crystal; space group; system; functional; energy of the cheapest swap of two unlike atoms [eV]
MgIn2GeN4; Pmn21; elements: metals; r²SCAN; 0.28
Ga2Mn5Si; I4/mmm; -; r²SCAN; 0.19
Sr3BiN; Pm-3m; elements: metals; r2SCANh; 7.48
Ta8Fe; I4/mmm; -; r²SCAN; 0.36
HgMgNd; P-62m; -; r²SCAN; 0.87
Ba2GeSb2; P21/c; elements: metals; r2SCAN+rVV10; 1.14
AuCdCsS2; Cmme; -; r²SCAN; 1.09
Al2CoHf; Cmcm; elements: metals; LDA; 1.69
NiTiP; Pnma; -; r²SCAN; 2.29
LiIrAl2; Fm-3m; -; r²SCAN; 1.56
SnNd5Te5; C2/m; -; r2SCAN+rVV10; 0.87
Ni4SiP; Pnma; -; r²SCAN; 2.85